Computed values

compound	symmetry	case	theory	remark	result
tetragonal ordered NbW₀.₅Mo₀.₅(110) surface	P4/mmm, #123	9.0 Å slab	r2SCAN+rVV10	-	electronic DOS in a window of about ±0.2 eV centered on the Fermi energy 0.854 states/eV per atom
Ru2GeSn	P4/mmm	(110) surface, 8.7 Å film	PBEsol	-	electronic DOS in a window of about ±0.2 eV centered on the Fermi energy 0.637 states/eV per atom
tetragonal Mg₄NiCu(101) surface	P4/mcc, #124	8.0 Å slab	r2SCAN	-	electronic DOS in a window of about ±0.2 eV centered on the Fermi energy 0.419 states/eV per atom
tetragonal YNi₂Cu₄	I4/mmm, #139	-	HSE06	-	electronic DOS in a window of about ±0.2 eV centered on the Fermi energy 0.328 states/eV per atom
tetragonal CrNi₂(001) surface	I4/mmm, #139	21.3 Å slab	r2SCAN	-	electronic DOS in a window of about ±0.2 eV centered on the Fermi energy 1.155 states/eV per atom
orthorhombic VCoGe(010) surface	Pnma, #62	3.6 Å slab	PBEsol	-	electronic DOS in a window of about ±0.2 eV centered on the Fermi energy 1.319 states/eV per atom
Mg2Pd4AuBi	R-3m	(11-20) surface, 11.3 Å film	AM05	-	electronic DOS in a window of about ±0.2 eV centered on the Fermi energy 0.452 states/eV per atom
Rh2Co	-	(0001) film, about 13 Å thick ({111} on the underlying cubic axes), with Ir for the outermost Rh	LDA	-	electronic DOS in a window of about ±0.2 eV centered on the Fermi energy 1.351 states/eV per atom; spin polarization P close to the Fermi level -19.25 %; largest on-site spin moment 1.589 μ_B
MgYZn	P-62m	(10-10) surface, 19.3 Å film	PBEsol	-	electronic DOS in a window of about ±0.2 eV centered on the Fermi energy 0.934 states/eV per atom
CrPd₃Cu₃	-	(0001) slab, about 11 Å thick, orientation given in the ordered crystal's axes, with vanadium in place of the outermost chromium	PBEsol	-	electronic DOS in a window of about ±0.2 eV centered on the Fermi energy 0.929 states/eV per atom; spin polarization P close to the Fermi level 48.72 %; largest on-site spin moment 2.957 μ_B
Ta3W2Mo2	P-1	(010) surface, 11.9 Å film	PBEsol	-	electronic DOS in a window of about ±0.2 eV centered on the Fermi energy 0.728 states/eV per atom
monoclinic PdAu₂Sn₂(001) surface	C2/c, #15	9.8 Å slab	PBEsol	doubtful	electronic DOS in a window of about ±0.2 eV centered on the Fermi energy 0.454 states/eV per atom
triclinic Pd₅Au₄Ag₂(010) surface	P1̄, #2	14.5 Å slab	r2SCAN+SOC	-	electronic DOS in a window of about ±0.2 eV centered on the Fermi energy 0.529 states/eV per atom
CuGeP2	I-42d	(110) surface, 7.5 Å film	r2SCAN+D3(BJ)	-	electronic DOS in a window of about ±0.2 eV centered on the Fermi energy 0.315 states/eV per atom
Co3Ag2Al	C2/m	(100) surface, 4.1 Å film	PBEsol	-	electronic DOS in a window of about ±0.2 eV centered on the Fermi energy 1.356 states/eV per atom; spin polarization P close to the Fermi level -72.56 %; largest on-site spin moment 1.704 μ_B
monoclinic TaSn₂S₆	C2/m, #12	freestanding sheet, layer count 1	LDA	-	electronic DOS in a window of about ±0.2 eV centered on the Fermi energy 0.180 states/eV per atom
tetragonal Nb₃Se₂	I4/mmm, #139	freestanding sheet, layer count 1	LDA	-	electronic DOS in a window of about ±0.2 eV centered on the Fermi energy 0.365 states/eV per atom
orthorhombic MgPd₂As(100) surface	Cmcm, #63	8.3 Å slab	mBEEF	-	electronic DOS in a window of about ±0.2 eV centered on the Fermi energy 0.376 states/eV per atom
Nb₈Pd	-	(001) slab, film thickness ~14 Å, {110}-oriented with respect to the parent cubic axes, Zr in place of the outermost Nb	HSE06	-	electronic DOS in a window of about ±0.2 eV centered on the Fermi energy 1.088 states/eV per atom
tetragonal Zr₄N₃	I4/mmm, #139	-	HSE06	-	electronic DOS in a window of about ±0.2 eV centered on the Fermi energy 0.376 states/eV per atom
orthorhombic NbW(010) surface	Cmmm, #65	11.3 Å slab	HSE06	-	electronic DOS in a window of about ±0.2 eV centered on the Fermi energy 0.595 states/eV per atom
tetragonal CaAg₂GaS₄(100) surface	I4̄2m, #121	13.6 Å slab	HISS	-	electronic DOS in a window of about ±0.2 eV centered on the Fermi energy 0.282 states/eV per atom
tetragonal BaMgPtGe₂(100) surface	I4̄m2, #119	6.6 Å slab	r2SCAN	-	electronic DOS in a window of about ±0.2 eV centered on the Fermi energy 0.533 states/eV per atom
Ta₂NbAsP₂	-	(010) slab, ~15 Å thick ({10-10} of the parent hexagonal lattice), outermost Ta replaced by Mo	r2SCAN	-	electronic DOS in a window of about ±0.2 eV centered on the Fermi energy 0.460 states/eV per atom